Calculated properties

r²SCAN ΔSCF gives a vacancy of O in bixbyite In2O3 (space group Ia-3) (charge 0, atom: In with 5 O at 2.12 to 2.24 Å, 2.1 Å from the defect) (remark: such values missed their lab check, which had only other elements; this charge is never the stable one in HSE06) an initial-state contribution to the In 3d core-level shift relative to the same site in the perfect crystal of 0.40 eV. r²SCAN ΔSCF predicts that the In–vacancy complex (In_Si–Va_Si) in diamond cubic silicon (charge +1, atom: In with 6 Si at 2.88 Å, part of the defect) (remark: such values missed their lab check, which had only other elements; one k-point can split like atoms by about 0.3 eV) has an initial-state contribution to the In 3d core-level shift relative to substitutional In on the Si site in charge state -1 of 1.44 eV.